Simulation summary

r2SCAN+rVV10 gives C10H12N2O2 (P-1, no. 2) an average volume of carbon atoms by Bader partitioning of 9.5 Å³, an average volume of hydrogen atoms by Bader partitioning of 5.8 Å³, an average volume of oxygen atoms by Bader partitioning of 15.1 Å³ and an average volume of nitrogen atoms by Bader partitioning of 13.4 Å³. r2SCAN+rVV10 gives Ni3IrTe8 (C2/m) an average volume of nickel atoms by Bader partitioning of 12.7 Å³, an average volume of iridium atoms by Bader partitioning of 19.9 Å³ and an average volume of tellurium atoms by Bader partitioning of 27.6 Å³. HSE06 hybrid DFT predicts that K8Pd3H8 (C2/m, no. 12) has a calculated band gap Eg of 1.5 eV. r2SCAN meta-GGA gives Sc4MnPt5 (P4/mmm, no. 123) a net spin moment of 0.5 μ_B/atom.